Computed values

Q: What does r2SCAN+rVV10 give for a free-standing (001) film of 4 cation layers cut from brookite (Pbca) TiO2 (indexed on a 9.2 × 5.4 × 5.1 Å cell, bare) (remark: not checked against measurements)?
A: The mean cation Bader charge in cation layer 1 (counted from the surface, mean of both faces) is 2.27 e and the mean cation Bader charge in cation layer 2 (counted from the surface, mean of both faces) is 2.33 e.

Q: What does HSE06 on r2SCAN geometries give for an O atom (bonded to 1 In and 2 Ga; 2.76 Å from the defect) (the lower in coupling of 2 such) at an O vacancy holding two H (charge +2; as one H on metal and a hydroxyl; the missing O was bonded to 2 In, 1 Ga and 1 Zn; nearest metals Ga at 1.7 Å, Zn at 2.0 Å, In at 2.6 Å, In at 2.9 Å and Ga at 3.1 Å) in amorphous InGaZnO4 of low density (5.53 g/cm³) (remark: such values missed their lab check; a learned potential made the glass)?
A: The quadrupole coupling C_Q of ¹⁷O is 5.89 MHz.

Task: estimate the r2SCAN result for the CsCl-type NiAl Σ3 (112)[1-10] symmetric tilt boundary with interstitial C (number of solute atoms per unit GB area = 4.98 nm⁻²).
Answer: shortest C-Ni distance 1.88 Å, shortest C-Al distance 2.00 Å, Bader charge of the C solute -1.90 e and expansion normal to the boundary, relative to the clean one 0.27 Å

Task: estimate the r2SCAN result for Si (space group No. 227) (constant hydrostatic P = 8 GPa, tension ∥ [100], other σ_ij relaxed, σ and ε referenced to the state under P alone) (remark: past the first instability in r2SCAN).
Answer: strain enthalpy (at 22.5% tensile strain) 431.5 meV/atom, strain enthalpy (at 23.8% tensile strain) 478.6 meV/atom, strain enthalpy (at 25% tensile strain) 518.2 meV/atom, strain enthalpy (at 26.2% tensile strain) 559.9 meV/atom and strain enthalpy (at 27.5% tensile strain) 599.1 meV/atom

Task: estimate the HSE06 on r2SCAN+rVV10 geometries result for a vacancy of oxygen at the 180-degree domain wall on (100) in polar orthorhombic (Pca21) HfO2 (with the tetragonal pattern reversed and the polar layers in register, charge +1, defect at (0.25, 0.75, 0.25) of the non-polar parent's cell, 3-fold O site, one defect per 51 Å² of wall, wall moving with oxygen crossing the cation plane) (remark: not checked against measurements; the wall slides freely from some places; uncorrected for its images' field, which can attract the wall).
Answer: highest overall climb for the wall to pass the defect (easier direction) 0.733 eV and highest overall climb for the wall to pass the defect (harder direction) 0.744 eV

Q: What does r2SCAN+rVV10 give for one Fe atom on free-standing monolayer 1H-WS2 with two S vacancies, one in each face and as close as they can be (where it lands, in a periodic sheet of 79 atoms)?
A: The highest filled level relative to the vacuum (on the atom's side) is -4.74 eV and the lowest empty level relative to the vacuum (on the atom's side) is -4.25 eV.

Q: What does r2SCAN-D4/SMD//B3LYP-D4 with no outer waters give for the aqueous conversion of [TaCl2(OH)4]⁻ (octahedral, singlet) to [TaOCl2(OH)2(H2O)]⁻ (octahedral, singlet) (balanced by liquid water) (remark: not checked against measurements)?
A: The standard Gibbs energy change at 25 °C is 8.0 kJ/mol.

Q: What does ωB97X-D3(BJ) give for the silyl-transfer reaction Ga(CH3)3 + SiHCl3 → Ga(SiCl3)(CH3)2 + CH4 in the gas phase?
A: The Ga-C distance (reacting bond in the first reactant) is 1.97 Å, the Ga-C Mayer bond order (reacting bond in the first reactant) is 1.03, the Hirshfeld charge on the Ga in the first reactant is 0.52 e, the H-Si distance (reacting bond in the second reactant) is 1.47 Å and the H-Si Mayer bond order (reacting bond in the second reactant) is 0.94.

Q: What does HSE06 give for a substitutional copper impurity at the titanium site in antiferrodistortive SrTiO3 (charge -1, spin 1, about C1 symmetry, nucleus: Cu with 6 O at 1.97 to 2.00 Å, part of the defect and with the most spin) (remark: transition-metal guests' couplings missed their lab check; much of the isotropic part may be the PAW potential's error; some of the distortion may be the host's own; the orbital term is left out, and may be large)?
A: The principal ⁶³Cu hyperfine value (smallest in size) is -280 MHz, the principal ⁶³Cu hyperfine value (middle in size) is -280 MHz, the principal ⁶³Cu hyperfine value (largest in size) is -283 MHz and the core-polarization part of the isotropic ⁶³Cu hyperfine coupling is -168 MHz.

Task: estimate the rev-vdW-DF2 result for N absorbed interstitially just under the (100) surface of Cu (1.7 nitrogen atoms per nm², in the most stable of the sites lying 2.15 to 4.3 Å under the surface).
Answer: largest displacement of a host atom 0.23 Å and strain energy of the host lattice 0.46 eV

Q: What does r2SCAN+rVV10 give for AbA/BcB/CaC/AbA/BcB-stacked 5L WS2 (site order: bottom to top, uppercase = anion) (remark: not checked against measurements)?
A: The valence band maximum relative to the vacuum above (at Γ) is -5.410 eV, the share of the valence band maximum on layer 1 from the bottom is 1 %, the share of the valence band maximum on layer 2 from the bottom is 10 %, the share of the valence band maximum on layer 3 from the bottom is 31 %, the share of the valence band maximum on layer 4 from the bottom is 42 % and the share of the valence band maximum on layer 5 from the bottom is 15 %.

Q: What does ωB97M(2) with measured sublimation enthalpies and rev-vdW-DF2's formation energy of the solid give for the reaction NbCl5(g) + 13/2 SiH3Cl(g) → NbSi2(s) + 5/4 SiCl4(g) + 13/4 SiH2Cl2(g) + 13/2 H2(g) (remark: the same calculation in ωB97M-V missed its lab check)?
A: The reaction enthalpy at 298 K is -3.64 eV.

Q: What does r2SCAN ΔSCF give for an O atom (of a hydroxyl; neighbours In at 2.12 Å (which has 5 O), In at 2.28 Å (6 O), In at 2.30 Å (6 O); H at 0.987 Å; 0.99 Å from the defect) at interstitial H (charge +1; as a hydroxyl; nearest metals In at 2.4 Å, Ga at 2.7 Å, In at 2.7 Å, In at 2.8 Å and In at 2.9 Å) in amorphous indium-gallium oxide (3:1 In:Ga) (remark: a learned potential made the glass; without the cell's charged background, about 0.2 eV higher per unit of positive charge)?
A: The core-level O 1s binding-energy shift (relative to its element's mean in the defect-free film) is 1.64 eV.

Q: What does r2SCAN+rVV10//rev-vdW-DF2 give for the surface reaction HI* + O* → OH* + I* on the Si-terminated CoSi2(111) surface (remark: not checked against measurements)?
A: The reaction energy (each species adsorbed separately) is -1.96 eV.

Q: What does r2SCAN+rVV10 give for Hf0.5Zr0.5O2:Ge (Pca2₁, Ge on 6.25% of cation sites) ((001) film, ε_xx = ε_yy = -3%, single SQS cell (Hf15Zr15Ge2O64), lowest unconstrained switching pathway found, 32 f.u. switched)?
A: The volume per cation site (at the transition state) is 32.15 Å³ and the calculated band gap (at the transition state) is 4.4 eV.

Q: What does r2SCAN + harmonic transition-state theory give for an O vacancy near the interface of amorphous HfO2 on amorphous InGa3Zn2O8 (5.5 Å into the amorphous HfO2 from interface 2, total charge 0, reaction: the O vacancy + H2 → 2 H on its cations) (remark: one path at one site in one model; the H2 is bound to the site; may include a change elsewhere in the stack; more than one step, with one saddle converged; a lower spin state wasn't relaxed; only H's modes are counted; no tunnelling; not checked against measurements)?
A: The kinetic isotope effect on the reverse rate, hydrogen over deuterium (at 125 °C) is 2.4 and the kinetic isotope effect on the reverse rate, hydrogen over deuterium (at 400 °C) is 1.8.